Zr7O9F10 (Pbam): theory against experiment

Density. Calculations give 4.51 g/cm³ with r²SCAN+rVV10. Measurements give 4.59 g/cm³ (single crystal, X-ray density).